First-principles data

Q: What does PBEsol ΔSCF on r²SCAN+rVV10 geometries give for a surface Pt atom (bonded to 9 Pt, and to C and 2 Co of the adsorbate; 0.2 Å above the adsorbate-free surface's top heavy atom) beside the adsorbed product of the step CCTBA → CO* + C11H10Co2O5* (CCTBA dissociates at its Co-C bond) on bare Pt(111) (coverage 0.94 per nm²) (remark: its lab check passed, but had no case like this; the program warned about the relaxation's electronic state; the product may have lower forms)?
A: The E$_B$(Pt 4f7/2) (E$_F$ = 0, calibrated to one experimental line) is 71.58 eV and the binding energy offset of the platinum 4f7/2 photoemission peak from the substrate's own peak is 0.51 eV.